Simulation summary

1. Cs₂CuAuCl₆(100) in I4/mmm, 7.1 Å thick film: optB88-vdW (remark: doubtful: the result may owe much to the strain of another method's geometry) calculated band gap 1.25 eV
2. YMnSiN(100) in P4/nmm, 3.6 Å thick film: PBEsol calculated band gap 0.00 eV
3. Ni3Pd2Ag3 in C2: r2SCAN calculated band gap 0.00 eV
4. Hf₄Ru₃Ir(100) in I4/mmm, 6.8 Å thick film: HSE06 calculated band gap 0.00 eV
5. Ag2GeS2Te in Imm2, (100) surface, 6.2 Å film: HSE06 calculated band gap 1.52 eV
6. TlInF₃(100) in I4/mmm, 6.5 Å thick film: HSE06 calculated band gap 2.94 eV
7. Y₂PdGe(110) in P2₁/m, 10.0 Å thick film: HSE06 calculated band gap 0.00 eV
8. Nb₂IrCo₃(101̄0) in P6₃/mmc, 12.3 Å thick film: HSE12s calculated band gap 0.00 eV